Simulation summary

compound & case & functional & density of states within about 0.2 eV of the Fermi level [states/eV per atom] \\
\hline
HfAgZn & (100)-oriented slab, ~8 Å thick, indexed on the ordered crystal's axes, outermost Ag replaced by Cu & DFT (PBEsol) & 0.896 \\